Computed values

CuGa2AsTe2 (I-4m2, tetragonal) / SCAN / computed minimum vertical band gap 0.169 eV
InGa4P4Sb (R3m, rhombohedral), shear strain of +2.25% between the [11-20] and [1-100] directions / HSE / computed minimum vertical band gap 0.489 eV / E_strained − E_unstrained 1.797 meV per atom / shearing stress (τ) 1.113 GPa
B2NP (P-4m2), at 6 GPa / LDA / computed minimum vertical band gap 0.293 eV
Mg2CdZnTe4 (Pmm2, orthorhombic) / HSE / computed minimum vertical band gap 2.381 eV
Pb4Ge2S3Se3 (C2/m) / HSE12s+SOC / computed minimum vertical band gap 0.356 eV
TlGaAlP3 (P3m1, trigonal) / r²SCAN / computed minimum vertical band gap 0.904 eV
Sc3GaAl2N6 (P-3m1, trigonal) / HSE / computed minimum vertical band gap 3.220 eV
NbSbP2O10 (P4mm, tetragonal) / HISS+SOC / computed minimum vertical band gap 4.442 eV
K2Mg2AsBi (P4mm, tetragonal) / GGA-PBEsol / computed minimum vertical band gap 0.621 eV
Ba2LaSbO6 (R-3, rhombohedral) / LDA / computed minimum vertical band gap 4.245 eV
tetragonal SrC2, -1.5% (001) biaxial strain / LDA / computed minimum vertical band gap 2.253 eV
FrKF2 (R-3m), -2.4% biaxial strain in the (0001) plane / CAM-B3LYP / computed minimum vertical band gap 10.27 eV
Na4Ag2PSb (Amm2) / HSE / computed minimum vertical band gap 1.191 eV
KNaZn2P2 (P-3m1, trigonal) / WC / computed minimum vertical band gap 0.986 eV
half-Heusler ScAuSn (F-43m, cubic), under 2 GPa pressure / WC (remark: doubtful: the gap is so narrow that the bands may be crossed or inverted) / computed minimum vertical band gap 1.395 eV
KMgCuS2 (P2/c, monoclinic) / HSE / computed minimum vertical band gap 3.770 eV
AlPTeSe3 (P1, triclinic) / HSE / computed minimum vertical band gap 1.958 eV
AlGaV2O8 (Cm, monoclinic) / r2SCAN+D3(BJ) / computed minimum vertical band gap 2.705 eV
LaSe2 (P21/c) / LAK / computed minimum vertical band gap 1.232 eV
dolomite-type BaB2SnO6 / HSE / computed minimum vertical band gap 6.025 eV
Al3B2NP4 (R3m, rhombohedral) / HSE / computed minimum vertical band gap 0.759 eV
Mg3ZnO4 (C2/m, monoclinic), under 1.5 GPa pressure / HSEsol / computed minimum vertical band gap 5.613 eV
RbTlPdF3Br (Pm, monoclinic) / GW (G₀W₀@HSE06) / computed minimum vertical band gap 4.856 eV
Na2SnGeCl6 (R3, rhombohedral) / HSE / computed minimum vertical band gap 4.886 eV / reciprocal of the direction-averaged inverse hole effective mass 2.056 m₀ / Voigt–Reuss–Hill shear modulus 3.54 GPa / VRH Young's modulus 8.73 GPa / C11 11.84 GPa / C12 5.16 GPa